compound	space group	case	functional	remark	result
amorphous In-Zn oxide (In:Zn = 5:1)	-	O atom (neighbours Zn at 1.97 Å (which has 4 O), In at 2.10 Å (5 O), Zn at 2.10 Å (4 O), In at 2.33 Å (6 O); 1.61 Å from the defect) at an O vacancy (charge +2; the missing O was bonded to 1 In and 2 Zn; nearest metals Zn at 2.0 Å, Zn at 2.1 Å, In at 2.3 Å, Zn at 3.2 Å and In at 3.6 Å)	r²SCAN with a full core hole	such values missed their lab check; a learned potential made the glass	shift of the onset of the O K-edge absorption (relative to the same atom without the defect) 0.17 eV; shift of the centroid of the O K-edge absorption (relative to the same atom without the defect) 0.81 eV
monoclinic hafnium oxide	-	Ca(Hf)–V(O) pair, on O bonded to 3 Hf at 2.08 Å on average, magnetization 0 μB per cell at charge 0 and 1 μB per cell at charge -1, not the lowest-energy form at charge -1	HISS + one-dimensional multiphonon theory with HSE06 coupling	from an extrapolated curve; such values missed their lab check badly, and real capture can be far faster	direct multiphonon capture cross-section at 300 K (electron capture at charge 0) 9.4e-15 cm²
silylation channel of the gas-phase SiH3N(CH3)2 + Si2Cl6 reaction leading to SiH3SiCl3 + SiCl3N(CH3)2	-	-	ωB97M-V//ωB97X-D3(BJ)	-	Eckart tunneling factor at the highest transition state (100 °C) 1; Eckart tunneling factor at the highest transition state (200 °C) 1; Eckart tunneling factor at the highest transition state (300 °C) 1; Eckart tunneling factor at the highest transition state (400 °C) 1
clean GaN(0001)-2×2 with Ga adatoms	-	reaction Al(CH3)3(g) → Al(CH3)2* + CH3* (dissociative adsorption; Al(CH3)2 goes to the Ga rest atom and CH3 to the Ga adatom) at an adatom and the nearest rest atom (bare Ga and bare Ga), 1.05 nm² cell	r²SCAN+rVV10	-	Al-Ga distance in the product between the atoms that were meant to bond 3.00 Å
gas-phase oxidative addition of CH3CH2I to (acetylacetonato)(1,5-cyclooctadiene)rhodium, giving Rh(C2H5)(acac)(cod)I	-	acac: acetylacetonate, cod: 1,5-cyclooctadiene	r²SCAN-D4//ωB97X-D3(BJ)	the same calculation in ωB97M-V missed its lab check on activation energies; backside and radical paths weren't searched	activation enthalpy at 298 K (from separated reactants, singlet path) 108.2 kJ/mol
diffusion of the pair of substitutional As and a vacancy on Si sites along the coincidence interface of C54 TiSi2(001) with Si-terminated 3C-SiC(111)	-	surface unit cell ratio 3:7, rotation angle 10.7°, SiC strain 1.6% and 1%, axis convention a < b < c	r²SCAN	this method missed its lab check; an idealized interface	segregation energy from the same defect in bulk TiSi2 (negative if bound) -2.20 eV
antiferrodistortive strontium titanate	-	Mo(Ti), charge 0, spin 1, about C4h symmetry, nucleus: Mo with 6 O at 1.96 to 2.02 Å, part of the defect and with the most spin	PBEsol on HSE06 geometries	not checked against measurements; some of the distortion may be the host's own	quadrupole coupling eQVzz/h of ⁹⁵Mo 0.98 MHz
otherwise H-covered Si0.75Ge0.25(001)-2×1	-	reaction Ge2H6(g) → GeH3* + GeH3* (dissociative adsorption) at the two atoms of one dimer (bare Si and bare Si), 2.41 nm² cell	r²SCAN+rVV10	not checked against measurements; one random arrangement of the alloy; other bonds change too; the product isn't quite the equation's	reaction energy (from the separated reactants to the product) -1.32 eV
a-GaZnO (Ga:Zn = 1:5)	-	O atom (neighbours Ga at 1.98 Å (which has 4 O), Zn at 1.99 Å (4 O), Zn at 2.01 Å (4 O), Zn at 2.01 Å (4 O); 2.51 Å from the defect) at interstitial H (charge -1; as H on metal; nearest metals Zn at 1.7 Å, Ga at 1.8 Å, Zn at 2.2 Å, Zn at 3.0 Å and Zn at 3.1 Å)	HSE06 ΔSCF on r²SCAN geometries	not checked against measurements; a learned potential made the glass; usually not the lowest form at this charge; without the cell's charged background, about 0.2 eV higher per unit of positive charge	core-level O 1s binding-energy shift (relative to its element's mean in the defect-free film) 0.13 eV
the gas-phase ligand exchange ReCl5 + SiH(CH3)3 → ReHCl4 + SiCl(CH3)3	-	-	ωB97M-V//ωB97X-D3(BJ)	not checked against measurements; strong spin-orbit coupling is left out	activation enthalpy at 298 K (from separated reactants, triplet path) 5.2 kJ/mol
F/SiO2(0001) (α-quartz, F coverage 9.7 nm⁻²)	-	etch step (*O)2SiF2 + HF(g) + NH3(g) → (*O)SiF3 + *OH + NH3(g) (HF breaking the Si-O back bond, with NH3 as the proton's relay), computational cell spanning 1.44 nm² in the surface plane	RPBE//r²SCAN+rVV10	r2SCAN+rVV10 missed its lab check on barriers; a barrierless path may exist; a better way to the gas may need less; a higher saddle may lie on the way; the saddle covers only a later part of the step	overall barrier (largest rise from any state to a later one, desorption included) 0.29 eV
a-InGaZnO4, bare surface	-	band of the antisymmetric C-H stretch of CH3 bonded to Al (4 modes per cell) at the reacting site before the step AlMe2* → AlMe* + Me* (earlier: AlMe3 monomer dissociates at its bond to Me), cell covering 1.2 square nanometres	r²SCAN+rVV10	such values missed their lab check in r2SCAN+rVV10; one small patch, and a learned potential made the glass	harmonic wavenumber (intensity-weighted mean) 3061 cm-1; anharmonic wavenumber (Morse estimate) 2931 cm-1; harmonic wavenumber with D in place of H 2261 cm-1
zirconium nitride (ZrN)	Fm-3m, No. 225	P bound to the N vacancy, nearest neighbors of P: 6 Zr	r²SCAN	not checked against measurements	binding energy of interstitial P to the vacancy (positive if they attract, without zero-point energy) 5.79 eV; binding energy of interstitial P to the vacancy (positive if they attract, with zero-point energy) 5.79 eV
initial complex formed between Ru(CH2CHCH2)2 and NH3 in the gas phase before the oxidative-addition step that yields RuH(CH2CHCH2)2(NH2)	-	2S+1 = 1	r²SCAN-D4//ωB97X-D3(BJ)	not checked against measurements	enthalpy at 298 K relative to the separated reactants -93.6 kJ/mol
a-InGaO (In:Ga = 1:2)	-	O atom (neighbours Ga at 1.87 Å (which has 4 O), In at 2.06 Å (7 O), In at 2.18 Å (6 O); 3.84 Å from the defect) at an O vacancy (charge 0; the missing O was bonded to 1 In and 2 Ga; nearest metals Ga at 1.5 Å, In at 1.5 Å, Ga at 2.5 Å, Ga at 3.3 Å and In at 3.4 Å)	r²SCAN ΔSCF	not checked against measurements; a learned potential made the glass	core-level O 1s binding-energy shift (relative to its element's mean in the defect-free film) 0.06 eV
interstitial hydrogen close to the interface between HfO2 and GaN(0001)	-	4.6 Å into a-HfO2 from interface 2, N-face GaN(000-1)/a-HfO2, bonded to 1 O for q = +1, to 3 Hf for q = -1, E_F = VBM of GaN, relative to H2 molecules	HSE06	one site in one model; not checked against measurements	formation energy (charge +1) -2.53 eV; formation energy (charge -1) 3.04 eV
(11-20) face of alpha-AlF3	-	reaction Al(NMe2)2* + F* → Al vacancy + AlF(NMe2)2(g) at a top Al atom (originally bonded to 5 F), simulation cell with a 1.39 nm² cross-section parallel to the surface	RPBE//r²SCAN+rVV10	not checked against measurements; a state may be metastable	desorption energy of the etch product 1.47 eV
Zr-site co-substituted SrZrO3 perovskite (1 Mg + 2 Ta, 8-f.u. cell)	-	lowest in energy of the arrangements tried, relaxed to σ_ij = 0, P-1 space group	r²SCAN+rVV10	not checked against measurements	share of O in the valence band edge 0.95; share of Ta in the conduction band edge 0.44; share of Zr in the conduction band edge 0.43; share of O in the conduction band edge 0.09
monoclinic zirconia	P21/c, No. 14	Ir(Zr), charge -3, atom: O with 1 Ir at 2.07 Å and 3 Zr at 2.11 to 2.25 Å, 2.1 Å from the defect	r²SCAN ΔSCF	such values missed their lab check	core-level O 1s binding-energy shift (relative to the same site in the perfect crystal) -0.53 eV; core-level O 1s binding-energy shift (relative to the mean over O's sites in the perfect crystal) -0.31 eV; initial-state part of the O 1s shift (relative to the same site in the perfect crystal) -0.42 eV; final-state (screening) part of the O 1s shift (relative to the same site in the perfect crystal) -0.11 eV
hexagonal boron nitride	-	O(N)–Si(B) pair, at the measured lattice, charge -1, spin 1/2, about C1 symmetry, nucleus: Si with 2 N at 1.76 to 1.78 Å, part of the defect and with the most spin	HSE06	this charge is never the stable one	net spin on the atom (in its Voronoi cell) 0.487 electrons; net s spin on the atom (in its PAW sphere) 0.027 electrons; net p spin on the atom (in its PAW sphere) 0.192 electrons; net d spin on the atom (in its PAW sphere) 0.010 electrons
Si(110), with one H on each top Si atom	-	ordered monolayer of the alkyne C8H6 (Si-H* + R-C≡CH → Si-CH=CHR*, R = phenyl)	BEEF-vdW on rev-vdW-DF2 geometries	this kind of calculation missed its lab check	packing density with the lowest energy per molecule (out of 3.19 and 4.79) 3.19 molecules/nm²
HfZrO4	Pc	S on O's site, polar orthorhombic phase, Hf and Zr in alternate (001) planes, charge -1, spin 1/2, on the O site with 1 Hf and 2 Zr at a mean 2.11 Å, about C1 symmetry, nucleus: Zr with 6 O at 2.10 to 2.38 Å and 1 S at 2.37 Å, with the most spin	r²SCAN on HSE06 geometries	-	net spin on the atom (in its Voronoi cell) 0.351 electrons
hydroxylated α-Al2O3(1-102), with 4.1 terminal OH and 4.1 bridging OH per nm², after adsorbing 4.9 HF per nm²	-	simulation cell with a 1.22 nm² cross-section parallel to the surface	r²SCAN+rVV10	the starting surface has a lower form	mean Bader charge (added F bonded to 1 Al) -0.87 e; mean F-Al bond length (added F bonded to 1 Al) 1.746 Å
first transition state for Sn–O bond cleavage in Sn(OH)2F-OSn(OH)3 (SnO2 cluster model) by HCl in water	-	3 further explicit waters, etchant at 1 mol/L, its parts already together, a path on which the metal first binds the new group; at this point: Sn-Cl forms	ωB97M-V/SMD//B3LYP-D4	-	Sn-O Wiberg bond order (bond to the leaving group) 0.38; intrinsic atomic orbital charge on the central Sn 1.98 e; intrinsic atomic orbital charge on the leaving O -0.85 e; Sn-Cl Wiberg bond order (forming bond) 0.16